Computed values

Calculations on a Zn atom (with a share of the trapped electrons; neighbours O at 1.89 and 2.01 Å; nearest metal Ga at 2.48 Å; 1.63 Å from the defect) at an O vacancy (charge 0; the missing O was bonded to 1 Ga and 2 Zn; nearest metals Zn at 1.6 Å, Ga at 1.7 Å, Zn at 1.8 Å, Zn at 2.7 Å and Zn at 3.3 Å) in non-crystalline InGaZnO₄ with HSE06 ΔSCF on r²SCAN geometries (remark: not checked against measurements; a learned potential made the glass) yield a Zn 2p XPS binding energy shift vs. the mean over Zn atoms in the defect-free film of 0.65 eV.
Calculations on decomposition of adsorbed CCHCHCHCCHCHC to adsorbed CCHCHCHC and adsorbed CHCHC on Rh(111) with 3.0 preadsorbed I atoms per nm² (slab area 1.01 × 10⁻¹⁴ cm² per cell) with optB88-vdW//rev-vdW-DF2 (remark: the same calculation in rev-vdW-DF2 missed its lab check on clean surfaces' barriers) yield an intrinsic activation energy of the surface step, from the adsorbed reactant of 1.11 eV, a transition-state energy relative to the separately adsorbed products of 1.48 eV and a change in transition-state energy from the clean surface, with both energies relative to the gas of 0.61 eV.
With LAK on r²SCAN geometries, we obtain for a Zn atom (bonded to 4 O; 3.46 Å from the defect) at an O vacancy (charge +2; the missing O was bonded to 4 In; nearest metals In at 2.1 Å, In at 2.2 Å, In at 2.4 Å, In at 2.8 Å and Zn at 3.0 Å) in amorphous InZnO_x (In/Zn = 1/2) (remark: such values missed their lab check; a learned potential made the glass; includes a lasting rearrangement of the glass; the sign means little, as η is near 1) a nuclear quadrupole coupling constant C_Q of ⁶⁷Zn of 19.0 MHz.
Calculations on the reaction CH2CHCH2* → CH2CCH2* + H* on Si-terminated IrSi(011) (axes b < a < c) with rev-vdW-DF2 (remark: this method missed its lab check) yield an intrinsic activation energy of the surface step, from the adsorbed reactant of 1.32 eV.
With HSE06, we obtain for Lu2Cu2In (P4/mbm) (r2SCAN structure) an a-axis ρ₀λ figure of merit in the constant-mean-free-path approximation of 17.5 ×10⁻¹⁶ Ω m², a resistivity–mean free path product for transport along c, constant-λ approximation of 7.83 ×10⁻¹⁶ Ω m² and a product of bulk resistivity and electron mean free path ρ0λ (constant λ, conductivity averaged over directions) of 12.4 ×10⁻¹⁶ Ω m².
With HSE06 on r²SCAN geometries, we obtain for a Ga atom (neighbours O at 1.82, 1.82, 1.85 and 1.90 Å; nearest metal Zn at 3.07 Å; 4.17 Å from the defect) at an O vacancy holding two H (charge +1; as H2; the missing O was bonded to 2 Ga and 2 Zn; nearest metals Ga at 1.9 Å, Zn at 2.4 Å, Zn at 3.0 Å, Zn at 3.0 Å and Ga at 3.1 Å) in amorphous GaZnO_x (Ga/Zn = 1/1) (remark: not checked against measurements; a learned potential made the glass; this method's Ga and In couplings were 30 to 70% too small in two measured radicals; the isotropic part lacks core polarization; this form is never the stable one in HSE06) an isotropic component of the ⁶⁹Ga hyperfine coupling tensor of 55.5 MHz, a smallest-magnitude principal component of the ⁶⁹Ga HFC tensor of 53.4 MHz, a ⁶⁹Ga hyperfine coupling Ayy (intermediate-magnitude principal value) of 53.6 MHz and a principal ⁶⁹Ga hyperfine coupling constant of largest magnitude of 59.6 MHz.
With CCSD(T)//ωB97X-D3(BJ), we obtain for the gas-phase dissociative electron attachment e⁻ + BH2F → BHF⁻ + H (remark: not checked against measurements) a 0 K thermochemical threshold energy of 4.12 eV.
With r²SCAN+rVV10, we obtain for polar orthorhombic (Pca21) Hf₀.₅Zr₀.₅O₂ with Mg on 3.12% of the cation sites and compensating vacancies on 1.56% of the O sites (Zr₁₆Hf₁₅MgO₆₃ SQS (one configuration), (001) film strained biaxially by -2%, collective polarization reversal with role reversal of polar and spacer layers) a mean anion displacement relative to the cations of 0.574 angstrom and an average dynamical charge per anion along the switching path of -2.03 e.
Calculations on a Zn atom (bonded to 5 O; 3.12 Å from the defect) at an O vacancy (charge +2; the missing O was bonded to 2 In and 2 Ga; nearest metals In at 2.2 Å, In at 2.5 Å, Ga at 2.5 Å, Ga at 2.6 Å and In at 3.0 Å) in amorphous oxide with a metal composition of In:Ga:Zn = 2:1:1 with HSE06 on r²SCAN geometries (remark: such values missed their lab check; a learned potential made the glass; includes a lasting rearrangement of the glass) yield a nuclear quadrupole coupling constant C_Q of ⁶⁷Zn of -19.9 MHz.
With r²SCAN-D4//ωB97X-D3(BJ), we obtain for the electron-induced heterolytic cleavage MoO₂H₂ → Mo(O)H₂⁺ + O⁻ in the gas phase (remark: not checked against measurements) a 0 K thermochemical threshold energy of 13.58 eV.
Calculations on the W adatom on freestanding 1L-WSe₂ (2H, biaxial strain ε = +2%) with dielectric-dependent range-separated hybrid r²SCAN (remark: the same atoms are lower as another defect; such values missed their lab check) yield a donor level (+/0) above Ev of 0.68 eV, a donor level (+/0) below Ec of 1.61 eV, a (+1/0) charge transition level relative to the vacuum level of -5.17 eV, an acceptor level (0/-) above Ev of 1.74 eV, an acceptor level (0/-) below Ec of 0.54 eV and a (0/-1) charge transition level relative to the vacuum level of -4.10 eV.
With rev-vdW-DF2//r²SCAN+rVV10, we obtain for BiMe3 adsorbed on hydroxylated α-Al2O3(0001), with 15.3 bridging OH per nm² (molecularly adsorbed at 0.73 per nm²) (remark: not checked against measurements) an adsorption energy E_ads (negative = exothermic) of -0.43 eV.
Calculations on a Fe-for-Ga substitution in β-gallium(III) oxide (C2/m) (charge 0, spin 5/2, on the Ga site with 6 O at a mean 2.00 Å, about Cs symmetry, nucleus: O with 2 Ga at 1.83 to 1.95 Å and 1 Fe at 1.96 Å, 1.96 Å from the atom with the most spin, mean of 2 alike) with HSE06 yield a smallest-magnitude principal value of the ¹⁷O hyperfine tensor of -9.45 MHz, a ¹⁷O A-tensor eigenvalue of intermediate magnitude of -12.1 MHz, a ¹⁷O HFC principal value Aii (greatest in magnitude) of -18.4 MHz and a core spin-polarisation contribution to A_iso(¹⁷O) of 3.57 MHz.
Calculations on a Zn atom (bonded to 4 O and 1 H; to 4 O without the defect; 2.05 Å from the defect) at interstitial H (charge -1; as H on metal; nearest metals Ga at 1.6 Å, Zn at 2.0 Å, Ga at 2.6 Å, Ga at 2.9 Å and Ga at 3.0 Å) in amorphous oxide with a metal composition of In:Ga:Zn = 1:3:2 with r2SCAN (remark: such values missed their lab check; a learned potential made the glass; usually not the lowest form at this charge) yield a nuclear quadrupole coupling constant C_Q of ⁶⁷Zn of 24.1 MHz and a quadrupolar asymmetry of 0.13.
With r²SCAN ΔSCF, we obtain for an interstitial H atom complexed with a Mg-for-Zn substitution in wurtzite zinc(II) oxide (P6₃mc) (charge +1, atom: Zn with 4 O at 1.90 to 2.26 Å and 3 Zn at 2.73 to 2.74 Å, 2.1 Å from the defect) (remark: such values missed their lab check, which had only other elements) a change in zinc 2p binding energy from its perfect-crystal value of 1.08 eV, an initial-state Zn 2p binding-energy shift with respect to the pristine crystal of 1.33 eV and a core-hole screening component of the zinc 2p XPS chemical shift vs. the defect-free crystal of -0.25 eV.
With transition-state theory on rev-vdW-DF2//r²SCAN+rVV10, we obtain for MoOCl4 adsorbed on a full inhibitor layer of butanethiol (bound by BuSH → C4H9S* + ½ H2; 5.6 per nm²), less one molecule per cell, on TiN(100) (clean surface) (at a gas pressure of 10 Pa, in a 1.78 nm² simulation cell) (remark: not checked against measurements; it binds more strongly between the inhibitors; rates may be too high at low temperature; the adsorbed precursor is ionized, so this holds only at about one per cell; the reference layer relaxed to a lower form; with estimated vibrations) a base-10 logarithm of the equilibrium fractional coverage of the intact adsorbate at 400 °C, without reactions of -5.4.
With r²SCAN+rVV10, we obtain for a free-standing (110) film of 6 cation layers cut from tetragonal (P42/nmc) HfO2 (indexed on a 3.6 × 3.6 × 5.2 Å cell, 1×2 cell, bare, held to its symmetry) (remark: not checked against measurements) an E(parent bulk) − E(monoclinic P21/c bulk) of 127.8 meV per cation.
Calculations on the wet-etch step in which aqueous NH₂OH, reacting through its O, breaks the Si-O bond of Si(OH)₂F-OSiH₃ (cluster model for SiO₂) (extra explicit waters: 3, etchant: 1 M, mechanism: associative) with ωB97M-V/C-PCM//B3LYP-D4 (remark: this method missed its lab check) yield a Gibbs energy of activation at 25 °C taken as the largest increase from the reactants or any preceding minimum of 77.7 kJ/mol and a per-bond log10 TST rate (rate in s⁻¹) for 1 M etchant at T = 25 °C of -0.8.
Calculations on gaseous Ir(hfac)(CO)2 (name: dicarbonyl(hexafluoroacetylacetonato)iridium) with ωB97M-V//ωB97X-D3(BJ) yield a weight of Ir-centered 5d orbitals in the vertical-ionization hole orbital of 78 %, a weight of Ir-centered 6s orbitals in the vertical-ionization hole orbital of 19 % and an rms radius of the hole orbital for vertical ionization of 1.2 angstrom.
Calculations on a shorted capacitor of wurtzite Al0.67Sc0.33N (0001) between Nb(110) electrodes (8 cation planes thick, ordered alloy with zigzag chains of the rarer cation, bcc Nb strained to fit the film, abrupt single-domain model, planes counted from the interface that the polarization points away from) with r²SCAN+rVV10 (remark: not checked against measurements; the electrode is strained by up to 5.1%) yield a DOS at the Fermi level in cation layer 1 of 0.058 per eV per cation, a DOS at the Fermi level in cation layer 2 of 0.0061 per eV per cation, a DOS at the Fermi level in cation layer 3 of 0.00094 per eV per cation, a DOS at the Fermi level in cation layer 4 of 0.00019 per eV per cation, a DOS at the Fermi level in cation layer 5 of 0.00041 per eV per cation and a DOS at the Fermi level in cation layer 6 of 0.0022 per eV per cation.
Calculations on an O atom (bonded to 3 In and 1 Zn; 2.79 Å from the defect) at an O vacancy (charge +2; the missing O was bonded to 4 In; nearest metals In at 2.3 Å, In at 2.4 Å, In at 2.5 Å, In at 2.6 Å and In at 3.6 Å) in amorphous oxide with a metal composition of In:Ga:Zn = 3:1:1 with LAK on r²SCAN geometries (remark: such values missed their lab check; a learned potential made the glass; the sign means little, as η is near 1) yield an oxygen-17 quadrupolar coupling C_Q of 2.57 MHz.
With r²SCAN+rVV10, we obtain for Se vacancy in freestanding monolayer 1T-SnSe₂ (remark: depends on the cell's size; the carrier is lower when delocalised; such values missed their lab check) a transition level (0/2-) above Ev of 1.64 eV, a transition level (0/2-) below Ec of -0.54 eV and a (0/-2) charge transition level relative to the vacuum level of -4.69 eV.
With PBE0-D3(BJ)//ωB97X-D3(BJ), we obtain for the gas-phase dissociative ionization e⁻ + SiH2(iBu) → SiH2⁺ + iBu + 2 e⁻ (remark: not checked against measurements) a 0 K thermochemical threshold energy of 11.71 eV.
With HSE06, we obtain for wurtzite Al₀.₇₅Sc₀.₂₅N:Zn (6.25% of cation sites) with compensating N vacancies (2.08% of N sites) (fully relaxed, single Al₃₃Sc₁₂Zn₃N₄₇ SQS) a longitudinal acoustic velocity along c (open circuit) of 8.98 km/s.
Calculations on gas-phase ligand exchange between PtCl₂(CO)₂ and Zn(C₂H₅)₂ to form Pt(C₂H₅)Cl(CO)₂ and Zn(C₂H₅)Cl with r²SCAN-D4//ωB97X-D3(BJ) (remark: not checked against measurements) yield an activation enthalpy ΔH‡ at 298 K for the singlet pathway from isolated reactants of 10.1 kJ/mol.
Calculations on the aqueous cleavage of the Si-O bond of Si(OH)2-O in the ring Si(OH)2O(Si(OH)2O)3 (a cluster model of SiO2) by H3PO4 (extra explicit waters: 3, etchant: 1 M, mechanism: associative) with LC-ωPBE-D3(BJ)/SMD//B3LYP-D4 (remark: this method missed its lab check) yield a ΔG of the reactant complex vs. separated reactants (25 °C) of -9.0 kJ/mol, a G_rel of the 1st TS (forming Si–O bond, 25 °C, zero at separated reactants) of 45.7 kJ/mol, a free energy of the adduct intermediate relative to the isolated reactants at 25 °C of 40.1 kJ/mol, a Gibbs free energy ΔG at 25 °C of the second transition state, in which the Si–O bond breaks and H is transferred, referenced to infinitely separated reactants of 56.6 kJ/mol and a free energy of the product complex with respect to the isolated reactants at 25 °C of 12.0 kJ/mol.
Calculations on one HF molecule in amorphous hydrogenated silicon with 10 at.% hydrogen content (simulated as H₁₂Si₁₀₈) (bottleneck of a single cell, Si11 ring, center 1.46 Å from nearest unperturbed host atom, min. contact H–H 1.22 Å) with r²SCAN on r²SCAN+rVV10 geometries (remark: not checked against measurements; a learned potential made the glass; for the intact gas, which may also react with the glass; a lower path may be missing) yield an overall permeation barrier along the optimal minimum-energy path (MEP) through the glass, referenced to the isolated gas species of 1.21 eV and a migration barrier from the lowest-energy site to the highest saddle point on the most favorable path through the glass of 1.29 eV.
Calculations on the surface reaction HCN_ads → CN_ads + H_ads on single-crystal Ir(211) with harmonic transition-state theory on RPBE//rev-vdW-DF2 yield a log10 of the forward rate coefficient in s⁻¹ at 200 °C of 5.0, a log10 of the forward rate coefficient in s⁻¹ at 300 °C of 6.3, a log10 of the forward rate coefficient in s⁻¹ at 400 °C of 7.2, a log10 of the backward rate constant in site⁻¹ s⁻¹ at 300 °C and unit coverages of 5.0 and a log10 of the probability of reaction per surface impingement from the gas at 300 °C of 0.0.
With scalar-relativistic Hartree-Fock, we obtain for a two-atom system of uncharged As and Cd in free space (state: lowest found, energy reference: free atoms) (remark: not checked against measurements) a pair potential V(r) at r = 1.3 Å of 48.07 eV, a pair potential V(r) at r = 1.4 Å of 32.07 eV, a pair potential V(r) at r = 1.5 Å of 21.74 eV, a pair potential V(r) at r = 1.6 Å of 14.92 eV, a pair potential V(r) at r = 1.8 Å of 7.218 eV and a pair potential V(r) at r = 2 Å of 3.451 eV.
With rev-vdW-DF2, we obtain for H2 adsorbed on Ru(0001) precovered with 1.3 chd per nm² (1.59 nm² cell, chd: 1,3-cyclohexadiene) (remark: this method missed its lab check on clean surfaces; the search may have missed a lower arrangement of the layer) an E_ads (negative if bound) of -0.47 eV.
With B3LYP-D4/C-PCM, we obtain for the second intermediate in the aqueous cleavage of the Si-Si bond of SiH2(OH)-Si(GeH3)3 (a cluster model of SiGe) by HF2⁻ (3 further explicit waters, etchant at 1 mol/L, associative path; at this point: with the bond broken and a new group on the center) a Si–Si_LG distance (LG: leaving group) of 4.773 angstrom, a new Si–F bond length of 1.631 angstrom and a new bond–leaving group bond angle of 145 degrees.
With DD-r²SCAN, we obtain for a vacant Si site in sinoite (disilicon dinitride oxide) (total magnetic moment 0 μB for q = -2 and 1 μB for q = -3, metastable configuration at q = -3) (remark: a lower electronic state was found; such values missed their lab check) an E_abs for electron photoemission to the conduction band from q = -3 (vertical) of 6.29 eV and a vertical photoluminescence energy for hole capture at charge -3 of 1.76 eV.